Q: What does HSE06 on r2SCAN geometries give for an In atom (neighbours O at 2.12, 2.13, 2.16, 2.22 and 2.54 Å; H at 2.03 Å; nearest metal Zn at 3.00 Å; 2.03 Å from the defect) at an O vacancy holding one H (charge +1; as H on metal; the missing O was bonded to 3 In; nearest metals In at 2.0 Å, In at 2.2 Å, In at 2.3 Å, Ga at 3.2 Å and Zn at 3.6 Å) in reduced-density amorphous InGaZnO4 (ρ = 4.75 g cm⁻³) (remark: such values missed their lab check, which had only other elements; a learned potential made the glass)?
A: The C_Q (e²qQ/h) of ¹¹⁵In is 246 MHz and the EFG asymmetry parameter η is 0.35.